First-principles data

crystal, system, method, remark, result
oxygen-vacancy–nitrogen complex near the interface of SiO2-capped polar GaN, "interface 1 between GaN (Ga face, (0001)) and amorphous SiO2, 0.7 Å into the SiO2", DFT-HSE06, one site in one model; not checked against measurements, "dissociation energy for release of a free N atom, defect charge q = +1 in both initial and final states 4.40 eV; dissociation energy for release of a free N atom, defect charge q = 0 in both initial and final states 5.09 eV; dissociation energy for release of a free N atom, defect charge q = -1 in both initial and final states 6.51 eV; energy released on binding a free N atom when EF lies at the top of the GaN valence band 2.37 eV; N binding energy relative to the gas-phase atom (positive when bound, EF midway between the VBM and CBM of GaN) 4.78 eV; binding energy relative to an isolated N atom with the Fermi level at the conduction band minimum of GaN (positive = bound) 6.37 eV"
an O vacancy with added N near the interface of amorphous Al2O3 on β-Ga2O3(-201), 0.7 Å into the amorphous Al2O3 from interface 2, HISS, one site in one model; not checked against measurements, "dissociation energy for release of a free N atom, defect charge q = +1 in both initial and final states 3.48 eV; dissociation energy for release of a free N atom, defect charge q = 0 in both initial and final states 5.19 eV; binding energy (positive if bound) relative to a free N atom (Fermi level at the CBM of β-Ga2O3) 7.59 eV"